Simulation summary

1. In2SrI4 (100) surface (C2/m), 12.2 Å film: HSE06 hybrid DFT mean nearest-neighbor separation 3.258 Å, slab thickness between the outermost nuclei 10.62 Å, min. internuclear distance 3.242 Å
2. Ba3CaMg4 (P4/mmm), In substituting for Mg (9-fold site), 1 in 16: r2SCAN meta-GGA density of states within about 0.4 eV of the Fermi energy 0.871 states/eV per atom
3. VNaF4 (P21/c): r2SCAN meta-GGA maximum local spin moment 1.610 μ_B
4. Ni4Ir4Zr3Hf (Cm): r2SCAN meta-GGA average volume per atom 15.8 Å^3/atom
5. Hf5Sc3P8 (R-3m): HISS density of states within about 0.4 eV of the Fermi energy 0.278 states/eV per atom, modulus of rigidity (Hill average) 91.98 GPa, isotropic Young's modulus in the Voigt–Reuss–Hill (VRH) scheme 226.2 GPa, elastic modulus C11 256.0 GPa, elastic modulus C12 66.99 GPa, elastic modulus C13 95.20 GPa
6. A15 Cr3Rh (Pm-3n), Be substituting for Cr, 1 in 24: r2SCAN meta-GGA (remark: doubtful: the cells may differ in a second way, such as a distortion that only some of them made, so their differences needn't come from the stated change) energy of substitution -5.33 eV
7. Nb2AlC MAX phase (P63/mmc), As substituting for Nb, 1 in 16: GGA-PBEsol energy of substitution 4.28 eV
8. HgCd2SSe2 (100) surface (I-4m2), 4.3 Å film: r2SCAN meta-GGA surface energy σ 0.27 J/m2
9. Rb2AgCoCl6 (P-3m1), (10-10) surface, 11.8 Å film: N12-SX conduction band minimum below the vacuum level 3.03 eV
10. CoPS (100) surface (Pca21), 10.7 Å film: GGA-PBEsol surface energy σ 1.51 J/m2
11. Ba2Si3O8 (100) surface (P21/c), 12.4 Å film: DFT-LDA valence band maximum below the vacuum level 5.59 eV
12. RhY3 (Pnma): r2SCAN meta-GGA ΔH_f -0.55 eV/atom
13. PtV3N (100) surface (C2/m), 13.2 Å film: HSE06 hybrid DFT work function φ 4.90 eV
14. ZnSrBa2 (P4mm): r2SCAN meta-GGA density of states within about 0.2 eV of the Fermi energy 1.167 states/eV per atom, average v_F 3.216 10⁵ m/s
15. AlLa2Ge2 (P4/mbm), neutral V_Ge, 30-atom cell: r2SCAN+SOC density of states within about 0.4 eV of the Fermi energy 0.486 states/eV per atom
16. Zr2IrZn (P21/m), (010) surface, 8.6 Å film: GGA-PBEsol work function φ 4.01 eV
17. MnNi2Zn (P4/mmm), Mo substituting for Mn, 1 in 8: GGA-PBEsol a 3.780 Å, c lattice constant 3.276 Å, doped-site bond distance d_avg, averaged over the 12 nearest neighbours 2.573 Å, volume change per atom 0.912 %
18. beta-MoGe2, Mn_Ge, 1 in 18: GGA-PBEsol density of states within about 0.4 eV of the Fermi energy 0.324 states/eV per atom, spin polarization around the Fermi energy 20.42 %, total spin moment m_s of the cell 3.615 μ_B, maximum local spin moment 3.386 μ_B
19. ZnAg5Mg4, (110)-oriented film, about 9 Å thick, with Cd for the outermost Mg: r2SCAN meta-GGA calculated bandgap energy 0.00 eV
20. ZnNiCu2Te4 (I-42m): BEEF-vdW density of states within about 0.4 eV of the Fermi energy 0.709 states/eV per atom
21. Ni3MnS4 (P-43m): HSE06 hybrid DFT density of states within about 0.4 eV of the Fermi energy 0.399 states/eV per atom
22. CoMoNbTi (F-43m), Ni_Co, 1 in 8: GGA-PBEsol a 6.147 Å, doped-site bond distance d_avg, averaged over the 8 nearest neighbours 2.674 Å, volume change per atom 0.219 %
23. Ti4AlSb (C2/m), (110) surface, 3.4 Å film: PBEsol+DMFT highest long-lived on-site d-electron moment in the paramagnetic (PM) phase 0.432 μ_B, maximum instantaneous local moment of a d shell 1.745 μ_B, quasiparticle mass enhancement factor m*/m_b 1.379
24. Hf2AlC MAX phase (P63/mmc), (11-20) surface, 8.1 Å film: HSE12 (remark: doubtful: it includes the strain energy of another functional's geometry) surface energy σ 2.56 J/m2